Computed values

ordered Cs1.5Rb0.5KBi (P3m1, no. 156) / PBEsol / E_form -0.39 eV per atom